titanium–xenon neutral-atom pair in isolation, lowest electronic state found, the interaction energy over the bare nuclei's repulsion by scalar-relativistic r2SCAN (remark: not checked against measurements) -> screening function of the repulsive pair potential at 0.25 Å 0.174, screening function of the repulsive pair potential at 0.3 Å 0.134, screening function of the repulsive pair potential at 0.35 Å 0.106, screening function of the repulsive pair potential at 0.4 Å 0.0852, screening function of the repulsive pair potential at 0.45 Å 0.0698, screening function of the repulsive pair potential at 0.5 Å 0.0573
xenon–gold neutral-atom pair in isolation, lowest electronic state found, the interaction energy over the bare nuclei's repulsion by scalar-relativistic r2SCAN (remark: not checked against measurements) -> screening function of the repulsive pair potential at 0.9 Å 0.00826, screening function of the repulsive pair potential at 1 Å 0.00581, screening function of the repulsive pair potential at 1.1 Å 0.00408, screening function of the repulsive pair potential at 1.2 Å 0.00286, screening function of the repulsive pair potential at 1.3 Å 0.00201, screening function of the repulsive pair potential at 1.4 Å 0.00142
potassium–niobium neutral-atom pair in isolation, lowest electronic state found, the interaction energy over the bare nuclei's repulsion by scalar-relativistic r2SCAN (remark: not checked against measurements) -> screening function of the repulsive pair potential at 0.6 Å 0.0437, screening function of the repulsive pair potential at 0.7 Å 0.0314, screening function of the repulsive pair potential at 0.8 Å 0.0226, screening function of the repulsive pair potential at 0.9 Å 0.0159, screening function of the repulsive pair potential at 1 Å 0.0115, screening function of the repulsive pair potential at 1.1 Å 0.00838
neon–krypton neutral-atom pair in isolation, lowest electronic state found, the interaction energy over the bare nuclei's repulsion by scalar-relativistic r2SCAN (remark: this method missed its lab check on noble gases' repulsion below 80 eV) -> screening function of the repulsive pair potential at 0.15 Å 0.343, screening function of the repulsive pair potential at 0.2 Å 0.268, screening function of the repulsive pair potential at 0.25 Å 0.212, screening function of the repulsive pair potential at 0.3 Å 0.168, screening function of the repulsive pair potential at 0.35 Å 0.133, screening function of the repulsive pair potential at 0.4 Å 0.107
argon–selenium neutral-atom pair in isolation, lowest electronic state found, the interaction energy over the bare nuclei's repulsion by scalar-relativistic r2SCAN (remark: not checked against measurements) -> screening function of the repulsive pair potential at 1.8 Å 0.000852, screening function of the repulsive pair potential at 2 Å 0.000500, screening function of the repulsive pair potential at 2.2 Å 0.000377, screening function of the repulsive pair potential at 2.4 Å 0.000274, screening function of the repulsive pair potential at 2.6 Å 0.000145, screening function of the repulsive pair potential at 2.8 Å 7.23e-05
oxygen–niobium neutral-atom pair in isolation, lowest electronic state found, the interaction energy over the bare nuclei's repulsion by scalar-relativistic r2SCAN (remark: not checked against measurements) -> screening function of the repulsive pair potential at 1 Å 0.00727, screening function of the repulsive pair potential at 1.1 Å 0.00386, screening function of the repulsive pair potential at 1.2 Å 0.00150, screening function of the repulsive pair potential at 1.3 Å -0.000156, screening function of the repulsive pair potential at 1.4 Å -0.00131
arsenic–strontium neutral-atom pair in isolation, lowest electronic state found, the interaction energy over the bare nuclei's repulsion by scalar-relativistic r2SCAN (remark: not checked against measurements) -> screening function of the repulsive pair potential at 0.7 Å 0.0241, screening function of the repulsive pair potential at 0.8 Å 0.0166, screening function of the repulsive pair potential at 0.9 Å 0.0120, screening function of the repulsive pair potential at 1 Å 0.00879, screening function of the repulsive pair potential at 1.1 Å 0.00648, screening function of the repulsive pair potential at 1.2 Å 0.00474
rhodium–thallium neutral-atom pair in isolation, lowest electronic state found, the interaction energy over the bare nuclei's repulsion by scalar-relativistic r2SCAN (remark: not checked against measurements) -> screening function of the repulsive pair potential at 0.4 Å 0.0622, screening function of the repulsive pair potential at 0.45 Å 0.0488, screening function of the repulsive pair potential at 0.5 Å 0.0389, screening function of the repulsive pair potential at 0.6 Å 0.0259, screening function of the repulsive pair potential at 0.7 Å 0.0174, screening function of the repulsive pair potential at 0.8 Å 0.0117
an isolated pair of neutral C and Sn atoms, lowest electronic state found, the interaction energy over the bare nuclei's repulsion by scalar-relativistic r2SCAN (remark: not checked against measurements) -> screening function of the repulsive pair potential at 0.45 Å 0.0899, screening function of the repulsive pair potential at 0.5 Å 0.0745, screening function of the repulsive pair potential at 0.6 Å 0.0503, screening function of the repulsive pair potential at 0.7 Å 0.0340, screening function of the repulsive pair potential at 0.8 Å 0.0233, screening function of the repulsive pair potential at 0.9 Å 0.0163
tellurium–gold neutral-atom pair in isolation, lowest electronic state found, the interaction energy over the bare nuclei's repulsion by scalar-relativistic r2SCAN (remark: not checked against measurements) -> screening function of the repulsive pair potential at 0.4 Å 0.0595, screening function of the repulsive pair potential at 0.45 Å 0.0467, screening function of the repulsive pair potential at 0.5 Å 0.0376, screening function of the repulsive pair potential at 0.6 Å 0.0253, screening function of the repulsive pair potential at 0.7 Å 0.0171, screening function of the repulsive pair potential at 0.8 Å 0.0117
zinc–zirconium neutral-atom pair in isolation, lowest electronic state found, the interaction energy over the bare nuclei's repulsion by scalar-relativistic r2SCAN (remark: not checked against measurements; r2SCAN's free Zr atom has a configuration that isn't the lowest in CCSD(T)) -> screening function of the repulsive pair potential at 1.6 Å 0.00102, screening function of the repulsive pair potential at 1.8 Å 0.000502, screening function of the repulsive pair potential at 2 Å 0.000209, screening function of the repulsive pair potential at 2.2 Å 4.25e-05, screening function of the repulsive pair potential at 2.4 Å -4.74e-05, screening function of the repulsive pair potential at 2.6 Å -8.99e-05
hydrogen–molybdenum neutral-atom pair in isolation, lowest electronic state found, the interaction energy over the bare nuclei's repulsion by scalar-relativistic r2SCAN (remark: not checked against measurements) -> screening function of the repulsive pair potential at 0.6 Å 0.0628, screening function of the repulsive pair potential at 0.7 Å 0.0426, screening function of the repulsive pair potential at 0.8 Å 0.0287, screening function of the repulsive pair potential at 0.9 Å 0.0188, screening function of the repulsive pair potential at 1 Å 0.0115, screening function of the repulsive pair potential at 1.1 Å 0.00600
neon–rhenium neutral-atom pair in isolation, lowest electronic state found, the interaction energy over the bare nuclei's repulsion by scalar-relativistic r2SCAN (remark: not checked against measurements) -> screening function of the repulsive pair potential at 0.6 Å 0.0331, screening function of the repulsive pair potential at 0.7 Å 0.0218, screening function of the repulsive pair potential at 0.8 Å 0.0148
copper–iridium neutral-atom pair in isolation, lowest electronic state found, the interaction energy over the bare nuclei's repulsion by scalar-relativistic r2SCAN (remark: not checked against measurements; lacks spin-orbit coupling, which matters here) -> screening function of the repulsive pair potential at 1 Å 0.00483, screening function of the repulsive pair potential at 1.1 Å 0.00325, screening function of the repulsive pair potential at 1.2 Å 0.00217, screening function of the repulsive pair potential at 1.3 Å 0.00143, screening function of the repulsive pair potential at 1.4 Å 0.000928, screening function of the repulsive pair potential at 1.5 Å 0.000583
yttrium–iodine neutral-atom pair in isolation, lowest electronic state found, the interaction energy over the bare nuclei's repulsion by scalar-relativistic r2SCAN (remark: not checked against measurements) -> screening function of the repulsive pair potential at 0.35 Å 0.0959, screening function of the repulsive pair potential at 0.4 Å 0.0752, screening function of the repulsive pair potential at 0.45 Å 0.0604, screening function of the repulsive pair potential at 0.5 Å 0.0498, screening function of the repulsive pair potential at 0.6 Å 0.0348, screening function of the repulsive pair potential at 0.7 Å 0.0240
silver–gold neutral-atom pair in isolation, lowest electronic state found, the interaction energy over the bare nuclei's repulsion by scalar-relativistic r2SCAN (remark: not checked against measurements) -> screening function of the repulsive pair potential at 1.5 Å 0.000921, screening function of the repulsive pair potential at 1.6 Å 0.000610, screening function of the repulsive pair potential at 1.8 Å 0.000224, screening function of the repulsive pair potential at 2 Å 3.02e-05, screening function of the repulsive pair potential at 2.2 Å -6.1e-05, screening function of the repulsive pair potential at 2.4 Å -9.84e-05